DFT results

[DFT-HSE06] Mo2ReSe8Ta [Pmm2]: largest spin moment on one atom = 0.444 μB
[BEEF-vdW] B2CNi2Sm [I4/mmm]: density of states within about 0.2 eV of the Fermi level = 1.261 states/eV per atom, spin polarisation near the Fermi level = 73.31 %, largest spin moment on one atom = 5.294 μB
[DFT-r2SCAN] AuCu2Hf3Zn3 [P-62m]: volume = 16.4 Å³/atom
[AM05] CuHf4S8 [I-4m2], neutral Hf vacancy (V_{Hf}), 26-atom cell: density of states within about 0.4 eV of the Fermi level = 0.353 states/eV per atom
[DFT-HSE06] B5In2N7 [Cm], Al-on-B substitution (Al_{B}) (site 4 of 5), 1 in 15 (remark: doubtful: it includes the strain energy of another functional's geometry): substitution energy = -0.70 eV
[DFT-PBEsol] AlCa2CuZn2 [Cmcm] (remark: doubtful): energy of mixing from Ca2Zn3Al and Ca2Cu3Al in the P63/mmc structure = 1.771 meV/atom
[DFT-HSE06] Br6CaPb2 [C2/m]: calculated band gap = 4.15 eV
[DFT-PBEsol] AlFeLi2O4 [Pmn21], neutral O vacancy (V_{O}) (site 1 of 3), 32-atom cell: net spin moment of the cell = 18 μB, largest spin moment on one atom = 3.814 μB
[r2SCAN+D3(BJ)] Pt2Se10Ta2Ti [Cm], isolated sheet, 2 layers: mean distance to the nearest neighbour = 2.521 Å, height between the outermost atoms = 9.386 Å, mean spacing of the layers = 5.943 Å
[DFT-r2SCAN] CaRb2S4Zn2 [C2/m] (remark: doubtful): hole mass (harmonic mean over directions) = 1.036 m_e
[DFT-PBEsol] MgCdZn4O6 [C2/m]: formation energy = -1.54 eV/atom
[vdW-DF2] ClHLu, isolated sheet: work function = 3.47 eV
[mBJ] BaSrCaPbSe4 [P2/m] (remark: doubtful): hole mass (harmonic mean over directions) = 0.621 m_e
[DFT-r2SCAN] Fe6MnNi2Pt [P4mm], Co-on-Fe substitution (Co_{Fe}) (next to 4 Fe and 8 Ni), 16.7% Co: lattice constant a = 2.608 Å, lattice constant c = 18.13 Å, mean distance from the doped site to its 12 nearest neighbours = 2.517 Å, change in volume per atom = -0.673 %
[DFT-PBEsol] In2Pd16Ti9 [Cm], close pair: density of states within about 0.4 eV of the Fermi level = 0.535 states/eV per atom, interaction energy of the pair (negative for attraction) = 0.743 eV
[DFT-r2SCAN] MoFeRhNi [I-4m2], (100) surface, 5.5 Å film: net magnetic moment = 0.72 μB/atom
[DFT-HSE06] V2IrTe6 [C2/m], (010) surface, 4.0 Å film: calculated band gap = 0.00 eV
[DFT-PBEsol] CdHg2STe2 [Imm2], Ga-on-Hg substitution (Ga_{Hg}) (next to 4 Te), 1 in 10: substitution energy = 0.06 eV
[HISS] Pt3Cu2 [P-3m1], (10-10) surface, 7.0 Å film: calculated band gap = 0.00 eV
[HISS] Al2NbTi [P4/mmm]: volume = 16.3 Å³/atom
[DFT-HSE06] Mg2Cd2ZnTe5 [I-4m2], neutral Zn vacancy, 50-atom cell (remark: doubtful): net spin moment of the cell = 2 μB
[r2SCAN+rVV10] Rh5Sn7 [I4mm], neutral Rh vacancy (V_{Rh}) (10-fold site), 36-atom cell: density of states within about 0.4 eV of the Fermi level = 0.388 states/eV per atom
[DFT-PBEsol] YB [R-3m], neutral B vacancy, 28-atom cell, B-rich: formation energy = 2.61 eV
[DFT-PBEsol] ordered ZrS0.5Se1.25Te0.25 [P3m1], O-on-S substitution (O_{S}) (site 1 of 2), 1 in 6 (remark: doubtful): density of states within about 0.4 eV of the Fermi level = 0.195 states/eV per atom